Calculated properties

| Crystal | System | Theory | Remark | Result |
|---|---|---|---|---|
| wurtzite CoO(0001) with 5.7 bridging OH per nm² (a model of cobalt's native oxide) | reaction [C4H9S]* + MoO2Cl2 → Cl* + [C4H9S]MoO2Cl at a full inhibitor layer of butanethiol (bound by BuSH + OH* → C4H9S* + H2O; 5.7 per nm²), less one molecule per cell,, 1.40 nm² cell, gas at 10 Pa | transition-state theory on rev-vdW-DF2//r2SCAN+rVV10 | not checked against measurements; from a constrained structure, not a true saddle; its electronic state is in doubt; the top may be a constrained point on the way into the layer; this method nearly closes the oxide's gap; with estimated vibrations | log k (base 10, k in s⁻¹) for the surface reaction from the adsorbed state at 400 °C 3.9 |
| clean ruthenium (0001) surface | tris(acetylacetonato)ruthenium adsorbed, surface cell area 1.57 nm² | RPBE//r2SCAN+rVV10 | not checked against measurements; crowded by its periodic images; the adsorbed molecule has a nearly broken bond | molecular adsorption energy, E(surface + molecule) − E(surface) − E(molecule) 0.67 eV |
| (-111) facet of monoclinic HfO2 bearing 2.3 terminal and 2.3 bridging hydroxyl (OH) groups per square nanometer | reaction Ru(tmm)(CO)3 → Ru(tmm)(CO)2* + CO (Ru(tmm)(CO)3 = tricarbonyl(trimethylenemethane)ruthenium), surface cell area 1.31 nm² | ωB97M-V//r2SCAN+rVV10 | not checked against measurements | reaction energy from the separated reactants to the adsorbed products 0.12 eV; energy of the separated products relative to the separated reactants 0.30 eV; product desorption energy 0.18 eV |
| a-SiO2 with a surface OH coverage of 4.1 per nm² | reaction O-[C3H9Si]* + Ir(MeCp)(chd) → O-Ir(chd)* + [C3H9Si]MeCp (Ir(MeCp)(chd) = (1,3-cyclohexadiene)(methylcyclopentadienyl)iridium) at a full inhibitor layer of (dimethylamino)trimethylsilane (bound by SiMe3(NMe2) + H* → SiC3H9* + C2H7N; 2.8 per nm²), surface cell area 1.45 nm² | HSE06-D3(BJ)//r2SCAN+rVV10 | not checked against measurements; from a constrained structure, not a true saddle; one patch of a glass that a learned potential made; the slab has a lower form | energy of the transition state with respect to the separated reactants 4.01 eV; activation energy Ea referenced to the adsorbed state 4.69 eV |
| bare TiN(100) | ZrCl4 adsorbed on a full inhibitor layer of aniline (bound by aniline → C6H6N* + ½ H2; 4.5 per nm²), less one molecule per cell,, 1.78 nm² cell | r2SCAN+rVV10 | not checked against measurements; its electronic state is in doubt | molecular adsorption energy, E(surface + molecule) − E(surface) − E(molecule) -1.54 eV |
| clean copper (111) surface | tricarbonyl(trimethylenemethane)ruthenium adsorbed on a full inhibitor layer of isopropanol (bound by iPrOH → C3H7O* + ½ H2; 3.4 per nm²), 1.48 nm² supercell, gas pressure 10 Pa | transition-state theory on r2SCAN+rVV10 | not checked against measurements; with estimated vibrations | log10 of the fractional coverage of physisorbed or chemisorbed intact molecules in equilibrium with the gas at 250 °C, not counting reactions -9.7 |
| clean molybdenum (110) surface | reaction Mo(CO)6 → Mo(CO)5* + CO* at a full inhibitor layer of ethanethiol (bound by EtSH → C2H5S* + ½ H2; 5.9 per nm²), less one molecule per cell,, 1.54 nm² supercell, gas pressure 10 Pa | transition-state theory on rev-vdW-DF2//r2SCAN+rVV10 | not checked against measurements; from a constrained structure, not a true saddle; the inhibitors move aside, over an unknown barrier; the top may be a constrained point on the way into the layer; with estimated vibrations | log₁₀ of the net reaction rate per surface site (s⁻¹) at 150 °C, side reactions ignored -17.7; log₁₀ of the net reaction rate per surface site (s⁻¹) at 250 °C, side reactions ignored -14.9; log₁₀ of the net reaction rate per surface site (s⁻¹) at 350 °C, side reactions ignored -13.0 |
| Cl-terminated Si(100)-(2×1), one Cl per surface dimer atom | reaction Cl* + HfCp(NMe2)3 → NMe2* + Hf(C5H5)Cl(NMe2)2 (HfCp(NMe2)3 = (cyclopentadienyl)tris(dimethylamido)hafnium), 1.18 nm² supercell, gas pressure 10 Pa | transition-state theory on rev-vdW-DF2//r2SCAN+rVV10 | this method missed its lab check on sticking probabilities; a lower path may exist; an electron probably moves on adsorption | log₁₀ of the net reaction rate per surface site (s⁻¹) at 150 °C, side reactions ignored -13.6; log₁₀ of the net reaction rate per surface site (s⁻¹) at 250 °C, side reactions ignored -11.7; log₁₀ of the net reaction rate per surface site (s⁻¹) at 350 °C, side reactions ignored -10.5; log₁₀ of the net reaction rate per surface site (s⁻¹) at 450 °C, side reactions ignored -9.8 |
| clean tungsten (110) surface | reaction MoF6 → MoF5* + F* at a full inhibitor layer of butanethiol (bound by BuSH → C4H9S* + ½ H2; 6.1 per nm²), less one molecule per cell,, surface cell area 1.48 nm² | optB88-vdW//r2SCAN+rVV10 | not checked against measurements; the inhibitors move aside, over an unknown barrier; the reference layer relaxed to a lower form | reaction energy from the separated reactants to the adsorbed products -3.45 eV |
| a-Al2O3 with a surface OH coverage of 7.2 per nm² | Mo(CO)6 adsorbed on a full inhibitor layer of trimethoxy(phenyl)silane (bound by SiPh(OMe)3 + H* → SiC8H11O2* + CH4O; 1.8 per nm²), surface cell area 1.11 nm² | optB88-vdW//r2SCAN+rVV10 | not checked against measurements; one patch of a glass that a learned potential made; the slab has a lower form | molecular adsorption energy, E(surface + molecule) − E(surface) − E(molecule) -0.77 eV |
| amorphous Si3N4, surface groups: 4.3 NH2/nm² + 4.3 NH/nm² | reaction C8H18O3P* + H2 → OctPO3H2 + H* at a full inhibitor layer of octylphosphonic acid (bound by OctPO3H2 + NH2* → PC8H18O3* + NH3; 4.3 per nm²), 1.16 nm² supercell, gas pressure 10 Pa | transition-state theory on ωB97M-V//r2SCAN+rVV10 | r2SCAN+rVV10 missed its lab check on layers' densities and losses; its edge-sharing tetrahedra may be unusually reactive; one patch of a glass that a learned potential made; the slab has a lower form | log10 of the backward rate constant (s⁻¹) at 250 °C -3.4; Ea,des of the gaseous product at 250 °C (Arrhenius) 2.35 eV; log10 k_des (k_des in s⁻¹) for the gaseous product at 250 °C -1.9; log10 of the reactive sticking coefficient at 250 °C -29.0 |
| amorphous Ta2O5 with 4.7 OH per nm² | reaction O-H* + SiMe3(NMe2) → O-SiMe3* + HNMe2 (SiMe3(NMe2) = (dimethylamino)trimethylsilane), 1.27 nm² cell, gas at 10 Pa | transition-state theory on ωB97M-V//r2SCAN+rVV10 | r2SCAN+rVV10 missed its lab check on sticking probabilities; a lower path may exist; one patch of a glass that a learned potential made; the slab has a lower form | log₁₀ of the net reaction rate per surface site (s⁻¹) at 150 °C, side reactions ignored 3.7; log₁₀ of the net reaction rate per surface site (s⁻¹) at 250 °C, side reactions ignored 2.9; log₁₀ of the net reaction rate per surface site (s⁻¹) at 350 °C, side reactions ignored 1.9; log₁₀ of the net reaction rate per surface site (s⁻¹) at 450 °C, side reactions ignored 1.3 |